DFT results

Compound, Symmetry, Case, lab value, Method, Remark, Surface energy [J/m2]
ScHf4N5, I4/m, "(001) surface, 4.5 Å film", -, PBE, -, 1.50
ordered PbS0.5Se0.5, P3m1, "(11-20) slab, 5.0 Å film", -, PBEsol, -, 0.19
rock-salt CdS, Fm-3m, "(001) surface, 8.1 Å film", -, vdW-DF2, -, 0.45
rh-In2O3, -, "(0001) slab, 9.7 Å film", -, PBEsol, -, 1.20
Li4PCl, R-3m, "(11-20) slab, 10.5 Å film", -, PBEsol, -, 0.42
BaGa2As2, P21/c, "(010) surface, 10.1 Å film", -, PET-OMat-S (machine-learned potential), -, 0.68
B31 NiSi, -, "(100) slab, 10.3 Å film", -, LDA, doubtful: it includes the strain energy of another functional's geometry, 2.57
TiSi, Cmmm, "(010) slab, 12.7 Å film", -, PBEsol, doubtful: it includes the strain energy of another functional's geometry, 1.39
YTaSi2, Pmc2_1, "(010) slab, 10.6 Å film", -, PBEsol, -, 1.74
rock-salt BaO, Fm-3m, "(001) surface, 8.2 Å film", -, WC, doubtful: it includes the strain energy of another functional's geometry, 0.41
bcc K, -, "(001) slab, 13.0 Å film", "K (bcc, Im-3m): mean surface energy 0.149 J/m²", LDA, doubtful: it includes the strain energy of another functional's geometry, 0.13
PdNi, Pmmn, "(100) surface, 6.7 Å film", -, PBE, -, 1.76
K2NiAs2, Cmcm, "(100) surface, 12.8 Å film", -, LDA, -, 0.39
BaCa2S3, P-3m1, "(11-20) slab, 4.1 Å film", -, PBEsol, -, 0.66
ZrPtSi2, Pmc21, "(010) surface, 13.8 Å film", -, revPBE, doubtful: it includes the strain energy of another functional's geometry, 2.30
GaAl2Sb3, Imm2, "(010) slab, 13.1 Å film", -, PBEsol, -, 0.66
TaTiRu2, P4/mmm, "(110) slab, 4.4 Å film", -, PBEsol, doubtful: it includes the strain energy of another functional's geometry, 2.45
RhRu2, P-3m1, "(10-10) slab, 11.7 Å film", -, PET-MAD-S 1.6 (machine-learned potential), -, 2.94
ordered Mg0.5Zn0.5Se, R-3m, "(10-10) slab, 7.7 Å film", -, PBEsol, -, 0.68
MgTaNbO6, P-421m, "(100) surface, 9.5 Å film", -, MACE-MPA-0 (machine-learned potential), -, 0.86
CaMn2Ge2, I4/mmm, "(100) slab, 3.9 Å film", -, CHGNet 0.3.0 (machine-learned potential), -, 0.91
PtCu3, C2/m, "(010) slab, 4.1 Å film", -, MEAM (force field), -, 1.65
CsRbCl2, P4/mmm, "(110) surface, 10.1 Å film", -, PBEsol, -, 0.10
WCo, P-6m2, "(11-20) slab, 8.1 Å film", -, r2SCAN, doubtful: it includes the strain energy of another functional's geometry, 2.66